Simulation summary

PBEsol run on SiO₂(101) (α-cristobalite, 4.9 single silanols/nm²), band of the Hf-O stretch of O bonded to C and Hf (2 modes per cell) at the reacting site after the step O-H* + Hf(OMe)4 → O-Hf(OMe)3* + MeOH, 1.6 nm² supercell (remark: not checked against measurements; the product may have lower forms; less sure, as it couples to atoms that were held; rough, from few k-points) finished: total in-plane IR intensity per cell (both components added) = 38 km/mol
PBEsol run on β-Si₃N₄(0001) surface terminated with 6.0 NH₂ and 6.0 NH per nm², band of the Si-N stretch of NH2 bonded to Si (mixed with the motion of the slab's own bonds; 9 modes per cell), 1.5 nm² supercell (remark: not checked against measurements; rough, from few k-points) finished: total in-plane IR intensity per cell (both components added) = 400 km/mol
PBEsol run on bare ruthenium (0001) substrate, band of the rock of CH3 bonded to C (2 modes per cell) at the reacting site before the step Et* + H* → C2H6 (earlier: C2H6 dissociates at a bond to H), 1.0 nm² supercell (remark: not checked against measurements) finished: surface-normal component of the infrared intensity per cell = 1.0 km/mol
PBEsol run on amorphous InGaZnO4 with 6.9 OH per nm², band of the O-H stretch of weakly hydrogen-bonded OH bonded to two Zn (one mode per cell) at the reacting site before the step O-HfCl3* + H2O → O-HfCl2(OH)* + HCl (earlier: HfCl4 binds at O-H and loses Cl as HCl), 1.2 nm² cell (remark: not checked against measurements; one small patch, and a learned potential made the glass; other bonds also changed, which the equation doesn't show) finished: surface-normal component of the infrared intensity per cell = 33 km/mol
PBEsol run on hydroxyl-terminated monoclinic HfO₂(1̄11) with 2.3 terminal and 2.3 bridged OH per nm², band of the Al-O stretch of O bonded to Al and two Hf (mixed with the skeletal bend at Hf bonded to six O; one mode per cell) at the reacting site after the step O-H* + AlEt3 → O-AlEt2* + C2H6, 1.3 nm² supercell (remark: not checked against measurements; the product may have lower forms; rough, from few k-points) finished: total in-plane IR intensity per cell (both components added) = 240 km/mol
r2SCAN+rVV10 run on 2×1-reconstructed (100) face of silicon with each row consisting of identically oriented NH₂–Si–Si–H dimers, band of the Hf-Cl stretch of Cl bonded to Hf (the lower in wavenumber of 2 such; one mode per cell) at the reacting site after the step N-H* + HfCl4 → N-HfCl3* + HCl, 1.2 nm² supercell (remark: not checked against measurements; the product may have lower forms; less sure, as it couples to atoms that were held) finished: surface-normal component of the infrared intensity per cell = 0.1 km/mol